Calculated properties

Task: estimate the r²SCAN result for (Mg, Sn)-codoped w-AlN with Mg on 25% and Sn on 25% of cation sites (zero pressure, one Al24Mg12Sn12N48 SQS) (remark: not checked against measurements).
Answer: lattice constant a 3.268 Å and lattice constant c 5.221 Å